Task: estimate the PBEsol result for the (10-14) surface of Ti2BS (space group #166).
Answer: surface formation energy 1.3 J m⁻²